Calculated properties

Compound & Space group & System & Method & Result \\
\hline
Zr$_2$FeNi$_9$ & P4/mmm, no. 123 & V$_{\mathrm{Fe}}$[0], 48-atom cell & DFT (r2SCAN) & D(E) averaged from about 0.4 eV below to about 0.4 eV above E$_F$ 0.460 states/eV per atom; spin polarization ratio near the Fermi energy -46.31 %; net spin magnetic moment per cell 18.1 μB; largest local spin magnetic moment μ$_{spin}$ 3.321 μB \\
Ba$_2$TbNbO$_6$ & I4/m, no. 87 & (100) facet, 11.9 Å film & DFT-PBEsol & E$_{vac}$ − E$_{VBM}$ 3.0 eV \\
Zr$_2$CuZn$_6$ & P$\bar{3}$m1, no. 164 & (10$\bar{1}$0) facet, 9.3 Å film & r2SCAN+SOC & workfunction 3.8 eV \\
NiPd$_7$Cu$_4$Sn$_4$ & P$\bar{4}$3m, no. 215 & - & MACE-MPA-0 (machine-learned potential) & atomic volume 15 Å3/atom \\